Simulation summary

Q: What does HSE06 hybrid DFT give for the (100) surface of Na2HgSnSe4 (I-4) (10.1 Å film)?
A: The surface energy σ is 0.2 J/m2.

Task: estimate the HISS result for a (100)-oriented tetragonal PbSnSe2 surface (P4/nmm, No. 129) (8.7-Å-thick slab) (remark: doubtful: it includes the strain energy of another functional's geometry).
Answer: surface energy σ 0.2 J/m2

Q: What does DFT-LDA give for the (110) surface of La2NSeF (C2/m) (11.4 Å film) (remark: doubtful: it includes the strain energy of another functional's geometry)?
A: The surface energy σ is 1.0 J/m2.

Q: What does HSE06 hybrid DFT give for a (100)-oriented orthorhombic Mg2ZnSSe2 surface (Cmc21, No. 36) (12.3-Å-thick slab)?
A: The surface energy σ is 0.5 J/m2.